First-principles data

compound  symmetry  case  method  surface energy [J m⁻²]
SiNOF5  No. 1  (101)-oriented surface  r2SCAN+rVV10  0.20
Ba2PtIn2BiAs2  P3m1  (01-11) surface  r2SCAN+rVV10  0.74